DFT results

At the HISS level, an atomically thin sheet of monoclinic Hf2 S10 Sn1 Zr2 [C2/m] (1-layer slab) shows a valence band maximum below the vacuum level of 7.6 eV.
According to HSE06, the (001) surface of monoclinic aluminum(III) oxide [P21/c] (thickness t = 10.1 Å) has a valence band maximum below the vacuum level of 8.6 eV.
Experimentally, AlAs (F-43m) has an ionisation energy of 6 eV. At the PBEsol level, the (11-20) surface of wurtzite AlAs [P63mc] (14.0 Å film) shows a valence band maximum below the vacuum level of 5.4 eV.
According to HSEsol, a substitutional iron impurity at the manganese site in a sheet of manganese disulphide (25% Fe substitution) (remark: doubtful: the cells may be in different spin or electronic states, so their differences needn't come from the stated change) has a valence band maximum below the vacuum level of 6.0 eV.
According to r2SCAN, the (001) surface of monoclinic Ba1 Se2 Te1 [C2/c] (thickness t = 3.6 Å) has a valence band maximum below the vacuum level of 4.6 eV.
According to HSE06, the (100) surface of orthorhombic B1 Ga1 In1 Sb3 [Imm2] (thickness t = 8.3 Å) has a valence band maximum below the vacuum level of 4.3 eV.
At the r2SCAN+rVV10 level, an atomically thin sheet of monoclinic Pd1 Se4 Sn1 [P2/m] (1-layer slab) shows a valence band maximum below the vacuum level of 5.9 eV.
According to LDA, the (100) surface of tetragonal Ag2 Br2 Cl3 Cs3 [I4/mmm] (thickness t = 5.1 Å) has a valence band maximum below the vacuum level of 5.5 eV.